DFT results

Cr₂ZrTaO₈ in Cmmm, no. 65
functional: r2SCAN+U
remark: metallic, and in good metals electrons carry most of the heat
bulk over shear modulus: 2.08
longitudinal sound speed: 7.67 km/s
transverse sound speed: 4.15 km/s
mean sound speed: 4.63 km/s
Debye temperature: 619 K
minimum lattice thermal conductivity: 1.8 W/(m K)